Crystal & Symmetry & Case & Theory & Surface energy σ [J m⁻²] \\
\hline
Cu$_2$TlSe$_2$(1 0 0) & I4/mmm & 5.7 Å film & PBEsol & 0.44 \\